wurtzite boron phosphide / r2SCAN / rms displacement along one axis at 298 K (B): 0.060 Å / rms displacement along one axis at 298 K (P): 0.052 Å
GaAl3N4 (Cm) / r2SCAN / band edge's slope at 300 K (conduction edge at a fixed lattice): -0.20 meV/K / band edge's zero point shift (conduction edge at a fixed lattice): -149 meV / band edge's shift at 300 K (conduction edge at a fixed lattice): -180 meV